First-principles data

3C-SiC (space group F-43m) doped with 3.0×10²¹ cm⁻³ Ga occupying 6.25% of the Si sites, neutral dopants in a periodic supercell, undoped r2SCAN lattice parameters, without SOC by DFT-r2SCAN (remark: not checked against measurements) -> Fermi level below the valence band edge (undoped host with as many holes in jellium) 0.261 eV
SiGe (space group F-43m) doped with 2.2×10²⁰ cm⁻³ Ga occupying 0.926% of the Si sublattice, ordered alloy, neutral dopants in a periodic supercell, undoped r2SCAN lattice parameters, without SOC by DFT-r2SCAN (remark: not checked against measurements) -> Fermi level below the valence band edge 0.132 eV, Fermi level below the conduction band edge 0.881 eV
GaAs (space group F-43m) doped with 6.9×10²⁰ cm⁻³ Zn occupying 3.12% of the Ga sublattice, neutral dopants in a periodic supercell, undoped r2SCAN lattice parameters, without SOC by DFT-r2SCAN (remark: not checked against measurements) -> Fermi level below the valence band edge 0.218 eV, Fermi level below the conduction band edge 1.131 eV
4H polytype of SiC (P6₃mc) with indium substituted for 2.08% of its silicon atoms (1.0×10²¹ dopants per cm³), periodic neutral impurity centers of 3m symmetry, hexagonal site with a first shell of 4 C, pristine r2SCAN lattice vectors, non-SOC calculation by LAK on r2SCAN geometries (remark: not checked against measurements; another form is close in energy, and other methods may prefer it) -> Fermi level below the valence band edge (undoped host with as many holes in rigid bands) 0.165 eV, density of states at the Fermi level (undoped host with as many holes in rigid bands) 9.2e+21 per eV per cm³
InP (space group F-43m) doped with 3.1×10²⁰ cm⁻³ Si occupying 1.56% of the P sublattice, periodically repeated neutral impurity, at the pure host's r2SCAN+rVV10 lattice constants, SOC not included by TASK on r2SCAN geometries (remark: not checked against measurements) -> Fermi level below the valence band edge (undoped host with as many holes in jellium) 0.116 eV
heavily gallium-doped germanium (Fd-3m, 3.12% of sites substituted, 1.4×10²¹ cm⁻³), neutral dopants in a periodic supercell, undoped r2SCAN lattice parameters, without SOC, CBM taken at L by LAK on r2SCAN geometries (remark: not checked against measurements) -> Fermi level below the valence band edge 0.473 eV, Fermi level below the conduction band edge 1.184 eV
Si₃Ge (space group P-4m2) in which Al replaces 2.08% of the Ge atoms (2.5×10²⁰ cm⁻³), ordered alloy, neutral dopants in a periodic supercell, undoped r2SCAN lattice parameters, without SOC by DFT-r2SCAN (remark: not checked against measurements) -> Fermi level below the valence band edge (undoped host with as many holes in rigid bands) 0.147 eV, density of states at the Fermi level (undoped host with as many holes in rigid bands) 2.9e+21 per eV per cm³
4H-SiC (P63mc) at a substitutional Al doping level of 3.8×10²⁰/cm³ (0.781% of Si lattice sites), periodic neutral impurity centers of 3m symmetry, hexagonal site with a first shell of 4 C, pristine r2SCAN lattice vectors, non-SOC calculation by LAK on r2SCAN geometries (remark: not checked against measurements; another form is close in energy, and other methods may prefer it) -> Fermi level below the valence band edge (undoped host with as many holes in jellium) 0.087 eV
InP (space group F-43m) doped with 6.1×10²⁰ cm⁻³ C occupying 3.12% of the P sublattice, periodically repeated neutral impurity, at the pure host's r2SCAN+rVV10 lattice constants, SOC not included by TASK on r2SCAN geometries (remark: not checked against measurements) -> Fermi level below the valence band edge 0.176 eV, Fermi level below the conduction band edge 1.853 eV
InAs (space group F-43m) doped with 6.6×10²⁰ cm⁻³ Mg occupying 3.7% of the In sublattice, periodically repeated neutral impurity, at the pure host's r2SCAN+rVV10 lattice constants, SOC not included by DFT-r2SCAN (remark: not checked against measurements) -> Fermi level below the valence band edge 0.193 eV, Fermi level below the conduction band edge 0.397 eV
SiGe (space group F-43m) doped with 3.7×10²⁰ cm⁻³ In occupying 1.56% of the Ge sublattice, ordered alloy, neutral dopants in a periodic supercell, undoped r2SCAN lattice parameters, without SOC by DFT-r2SCAN (remark: not checked against measurements) -> Fermi level below the valence band edge (undoped host with as many holes in jellium) 0.190 eV
InAs (space group F-43m) doped with 6.6×10²⁰ cm⁻³ Be occupying 3.7% of the In sublattice, periodically repeated neutral impurity, at the pure host's r2SCAN+rVV10 lattice constants, SOC not included by LAK on r2SCAN geometries (remark: not checked against measurements) -> Fermi level below the valence band edge (undoped host with as many holes in rigid bands) 0.196 eV, density of states at the Fermi level (undoped host with as many holes in rigid bands) 5.2e+21 per eV per cm³